Computed values

V₆CrGe [R-3, no. 148] by DFT (r2SCAN) => V/N 13 Å3/atom
Ba₂TlSbO₆ [Fm-3m, no. 225], -4.5% biaxial strain in the (001) plane by PET-MAD-S 1.6 (machine-learned potential) => V/N 14 Å3/atom